DFT results

La2CdO2S2 (P42/nmc) / HSE06 hybrid DFT / computed minimum direct band gap 3.48 eV / bandgap calculated with spin–orbit coupling (SOC) 3.45 eV
NiV2Se4 (C2/m) / r2SCAN meta-GGA / average Ni Bader charge 0.68 e / average V Bader charge 1.35 e / average Se Bader charge -0.85 e
Ti8Rh3Pd (P4/mmm) / r2SCAN meta-GGA / Ti 3d orbital occupancy per atom 2.9 / occupied Ti 3d band centre relative to EF -1.65 eV / Rh 4d orbital occupancy per atom 8.3 / occupied Rh 4d band centre relative to EF -3.46 eV / Pd 4d orbital occupancy per atom 9.2 / occupied Pd 4d band centre relative to EF -4.11 eV
Sc4Pt3Ga (R-3m) / r2SCAN meta-GGA / width of the photon-energy range with hyperbolic dispersion 0.00 eV / mean imaginary part of the interband dielectric function from 800 to 2500 nm 32
CaPd10P3 (Fm-3m) / r2SCAN meta-GGA / zz component of the Ca electric-field-gradient tensor in its principal axis system 0.00 ×10²¹ V/m² / zz component of the P electric-field-gradient tensor in its principal axis system 1.15 ×10²¹ V/m² / EFG asymmetry parameter η at the P site 0.00
La2YCuS5 (Pnma) / r2SCAN meta-GGA / stiffness coefficient c11 122 GPa / stiffness coefficient c12 52.1 GPa / stiffness coefficient c13 54.6 GPa / stiffness coefficient c22 163 GPa / stiffness coefficient c23 57.3 GPa / stiffness coefficient c33 125 GPa
LaY3Al8 (P3m1) / r2SCAN meta-GGA / bare intraband plasma frequency ħω_p 3.51 eV / lowest bare plasma energy over all polarisations 3.35 eV / lowest volume plasmon energy Ep 13.99 eV / solar-weighted absorptance of an optically thick sample 39 % / T_lum (film thickness 10 nm) 17 % / width of the photon-energy range with hyperbolic dispersion 0.00 eV
K4AtO6 (R-3c) / r2SCAN meta-GGA / net magnetic moment μ 0.09 Bohr magnetons per atom
CrRuIr6 (P4/mmm) / r2SCAN meta-GGA (remark: metallic, and in good metals electrons carry most of the heat) / K/G 1.47 / speed of longitudinal sound waves 5.74 km s⁻¹ / shear wave velocity 3.43 km s⁻¹ / average speed of sound 3.79 km s⁻¹ / characteristic Debye temperature Θ 469 K / κ_min 1.2 W m⁻¹ K⁻¹
Ag2HgSeBr2 (Cmc21) / r2SCAN+rVV10 / effective mass of electrons 0.29 mₑ
ScPd7Si2 (I4/mmm) / r2SCAN meta-GGA / zz component of the Sc electric-field-gradient tensor in its principal axis system -0.51 ×10²¹ V/m² / EFG asymmetry parameter η at the Sc site 0.00 / magnitude of the Sc quadrupole coupling constant 2.71 MHz / Sc NQR frequency ν_NQR (highest line) 0.581 MHz / zz component of the Si electric-field-gradient tensor in its principal axis system -0.27 ×10²¹ V/m² / EFG asymmetry parameter η at the Si site 0.00
C11H17F3N2O2 (P-1) / r2SCAN+rVV10 / energy separation between the two highest valence bands 0.16 eV
CaBeTeO5 (C2/c) / r2SCAN meta-GGA / Te 5s orbital occupancy per atom 0.7 / mean energy of the filled tellurium 5s states measured from the valence band edge -9.65 eV / Te 5p orbital occupancy per atom 1.3 / mean energy of the filled tellurium 5p states measured from the valence band edge -5.56 eV / O 2p orbital occupancy per atom 5.1 / mean energy of the filled oxygen 2p states measured from the valence band edge -2.29 eV
C12H4O2S5 (P-1) / r2SCAN+rVV10 shifted to the HSE06 gap / computed absorption onset relative to the band gap 0.42 eV / photon energy at which the direct absorption coefficient reaches 10 μm⁻¹ 2.45 eV / direct optical absorption coefficient α at λ = 589 nm 0.17 per μm / ideal solar cell efficiency for a 0.5 μm thick absorber with direct absorption only 13.7 %
La3Rh2(CN)2N (I4/mmm) / r2SCAN meta-GGA / ΔEf -0.91 eV/atom
C13H9FN4O4 (P-1) / r2SCAN+rVV10 shifted to the HSE06 gap / index of refraction at 38° to the b-axis for a wavelength of 589 nm 1.52 / refractive index at 589 nm at 39° to the c axis 2.33 / real part of the refractive index at 589 nm with the electric field 27° off the a axis 3.08
SrLaCoMnO6 (Cm) / r2SCAN+U / computed minimum direct band gap 1.40 eV
Au2GaGe (R3m) / r2SCAN meta-GGA / average volume per atom 19.3 Å3/atom
Pd5SbP (P4/mmm) / r2SCAN meta-GGA / ΔEf -0.47 eV/atom
MnNi2 (Cmcm) / r2SCAN meta-GGA / worst-axis resistivity scaling figure of merit ρ0 × λ 13.4 ×10⁻¹⁶ Ω m² / current spin polarisation P 56 %
KTlGa2Br8 (R-3) / r2SCAN+rVV10 / energy separation between the two highest valence bands 0.00 eV
ScPdAuSn (F-43m) / r2SCAN meta-GGA (remark: elastically unstable) / crystal density 10.5 g cm⁻³
colusite Cu13Ge3MoS16 / r2SCAN meta-GGA / B0 84 GPa
elpasolite Cs2KInF6 (Fm-3m) / r2SCAN meta-GGA / slope of Eg versus pressure 94.0 meV/GPa / computed dE_g/d ln V -3.52 eV / computed dE_g^dir/d ln V -4.95 eV / bulk modulus −V(∂P/∂V) 37.4 GPa
TiMoB (Cmcm) / r2SCAN meta-GGA / DOS at EF 0.47 per eV per atom
AgCu2F8 (P21/c) / r2SCAN meta-GGA / average volume per atom 12.4 Å3/atom
Pt2RhGe (P4/mmm) / r2SCAN meta-GGA / average Bader volume of Pt 16.3 Å3 / average Bader volume of Rh 14.2 Å3 / average Bader volume of Ge 11.9 Å3
LaPd8 (I4/mmm) / r2SCAN meta-GGA / Fermi-level DOS projected onto La 5d orbitals (per eV per La atom) 0.16 / Fermi-level DOS projected onto La 4f orbitals (per eV per La atom) 0.018 / Fermi-level DOS projected onto Pd 4d orbitals (per eV per Pd atom) 0.95
URu4B4 (I41/acd) / r2SCAN meta-GGA / net magnetic moment μ 0.00 Bohr magnetons per atom
LaPtCuAl2 (P4/nmm) / r2SCAN meta-GGA / average Bader volume of La 21.6 Å3 / average Bader volume of Pt 34.4 Å3 / average Bader volume of Cu 21.3 Å3 / average Bader volume of Al 9.4 Å3
Nb4VNi4P4 (I4/m) / r2SCAN meta-GGA / bare plasma frequency ωpl 2.46 eV / RMS Fermi velocity 2.57 ×10⁵ m/s / interconnect figure of merit ρλ 22.0 ×10⁻¹⁶ Ω m² / minimum plasma frequency 2.38 eV / max. plasma freq. 2.60 eV / resistivity × MFP along the best axis 19.6 ×10⁻¹⁶ Ω m²
MnFeCl4 (C2/m) / r2SCAN+U+rVV10 / B0 25 GPa